According to PBE, a two-dimensional crystal of ordered TiS₀.₅Se₁.₅ (remark: doubtful) has an electron work function of 5.31 eV. According to r2SCAN, a two-dimensional crystal of WNbS₃Se (remark: doubtful) has an electron work function of 6.00 eV. At the PBE+D3(BJ) level, a two-dimensional crystal of PbGeS₂Se₂ (with the lattice vectors of SnGeS₂Se₂) (remark: doubtful) shows an electron work function of 5.62 eV. At the PBEsol level, a two-dimensional crystal of TiZrBi₂Br₂ (titanium zirconium bismuth bromide) shows an electron work function of 4.32 eV. According to PBE, a two-dimensional crystal of VSSe (remark: doubtful) has an electron work function of 4.92 eV. According to PBE, a two-dimensional crystal of TiVPbS₆ (titanium vanadium lead sulfide) (with the lattice vectors of TiVSnS₆) has an electron work function of 5.75 eV. At the PBEsol level, a sheet of IrRuCl6 (+2% uniaxial strain along a shortest lattice vector) shows an electron work function of 5.83 eV. At the PBEsol level, a sheet of MoReSe4 shows an electron work function of 4.31 eV. At the r2SCAN level, a two-dimensional crystal of C (in-plane strain: +2%, biaxial) shows an electron work function of 4.45 eV. According to PBEsol, a sheet of TaSe2 has an electron work function of 5.44 eV. At the PBE level, a sheet of GeBi2Te4 (+6% biaxial strain in its plane) (remark: doubtful) shows an electron work function of 4.92 eV. At the LDA level, a two-dimensional crystal of SnSTe (remark: doubtful) shows an electron work function of 5.59 eV. According to rev-vdW-DF2, a two-dimensional crystal of WS₂ (tungsten sulfide) (in-plane strain: +3%, biaxial) has an electron work function of 5.92 eV. According to LDA, a two-dimensional crystal of HgSiS₃ (remark: doubtful) has an electron work function of 5.14 eV. According to PW91, a two-dimensional crystal of TiSeTe (with the lattice vectors of HfSeTe) (remark: doubtful) has an electron work function of 4.91 eV. At the PBE level, a two-dimensional crystal of Nb₅S₈ (niobium sulfide) (in-plane strain: +3.2%, biaxial) shows an electron work function of 5.95 eV. At the LDA level, a two-dimensional crystal of ordered NbSe₀.₅Te₁.₅ (uniaxial Δa/a0 = +1.6% at fixed transverse dimensions, with a the shortest lattice vector) shows an electron work function of 5.33 eV. At the PBE level, a two-dimensional crystal of TaTe₂ (tantalum telluride) (in-plane strain: +1.5%, biaxial) shows an electron work function of 4.89 eV. At the LDA level, a two-dimensional crystal of WHfSe₂Te₂ (remark: doubtful) shows an electron work function of 5.12 eV. At the HSE03 level, a sheet of Zr2SSe3 (on the lattice of Mo2SSe3) (remark: doubtful: this k-mesh is coarse for a metal) shows an electron work function of 5.47 eV. According to LDA, a two-dimensional crystal of Ge₂P₂Te (in-plane strain: -2.4%, biaxial) has an electron work function of 5.03 eV. According to PBEsol, a two-dimensional crystal of TiS₂ (titanium sulfide) (with the lattice vectors of VS₂) (remark: doubtful) has an electron work function of 5.64 eV. According to HSE06, a two-dimensional crystal of ordered W₀.₅Mo₀.₅Te₂ (remark: doubtful: this k-mesh is coarse for a metal) has an electron work function of 4.60 eV. According to r2SCAN, a two-dimensional crystal of TaS₂ (tantalum sulfide) (with the lattice vectors of TaSe₂) has an electron work function of 6.15 eV.